{"compound": "HgZnPI", "space_group": "Pmm2, No. 25", "system": "-1% biaxial strain in the (001) plane", "method": "PET-OMAD-S (machine-learned potential)", "ΔE vs. the undeformed cell [meV per atom]": 1.337, "average in-plane normal stress (+ tensile, − compressive) [GPa]": -0.776}
{"compound": "silicon carbide (SiC)", "space_group": "I-4m2, No. 119", "system": "-1% biaxial strain in the (001) plane", "method": "r2SCAN meta-GGA", "remark": "doubtful", "ΔE vs. the undeformed cell [meV per atom]": 1.399}